First-principles data

## CsKAgBiI2Br4 [I-4m2]
WC results
remark: doubtful: it includes the strain energy of another functional's geometry
mixing enthalpy with respect to F-43m CsKAgBiBr6 and F-43m CsKAgBiI6: 4.566 meV atom⁻¹